Computed values

## perovskite CaTiO3 with 1 Y for Ti and 1 Nb for Ti in 8 formula units, lowest arrangement found, stress-free, space group P1, pseudocubic axes a ≤ b ≤ c
PBEsol on r2SCAN+rVV10 geometries results
remark: not checked against measurements
site-averaged aa component of the Nb Born effective charge tensor: 7.77 e
average Z*bb(Nb): 7.70 e
mean Z*cc(Nb): 6.31 e
site-averaged aa component of the Y Born effective charge tensor: 4.68 e
average Z*bb(Y): 4.73 e
mean Z*cc(Y): 4.58 e

## perovskite SrHfO3 with 2 Nb for Hf and 1 Sr vacancy in 8 formula units, lowest arrangement found, stress-free, space group P1, pseudocubic axes a ≤ b ≤ c
PBEsol on r2SCAN+rVV10 geometries results
remark: not checked against measurements
site-averaged aa component of the Nb Born effective charge tensor: 7.26 e
average Z*bb(Nb): 7.18 e
mean Z*cc(Nb): 7.22 e
site-averaged aa component of the O Born effective charge tensor: -2.84 e
average Z*bb(O): -2.83 e
mean Z*cc(O): -2.87 e